DFT results

According to DD-r2SCAN, a Re-for-Hf substitution in monoclinic HfO2 (net spin 2 μB at charge -1 and 3 μB at charge -2) (remark: a lower electronic state was found; one charge is never the lowest (negative U); the spin is unsure; one vibration describes it poorly; from an extrapolated curve; such barriers missed their lab check, and real ones can be far lower) has a classical capture barrier from the configuration-coordinate curves (electron capture at charge -1) of 0.88 eV and a Marcus capture barrier (electron capture at charge -1) of 0.31 eV.